- substitutional Zn on an Al site near the amorphous Al₂O₃/amorphous InGa₃Zn₂O₈ interface, 0.2 Å into the amorphous InGa3Zn2O8 from interface 1, at a site bonded to 5 O: HSE (remark: one site in one model; shallow levels aren't counted) stable charge with the Fermi level at the VBM of amorphous InGa3Zn2O8 1 e, stable charge with the Fermi level at the CBM of amorphous InGa3Zn2O8 -1 e
- near-interfacial V_O defect with one N atom added, a-HfO₂ on a-InGa₃Zn₂O₈, 0.2 Å into the amorphous HfO2 from interface 1: TASK (remark: one site in one model; shallow levels aren't counted; includes a wider rearrangement of the stack; a more oxidized form may be more stable) stable charge with the Fermi level at the VBM of amorphous InGa3Zn2O8 5 e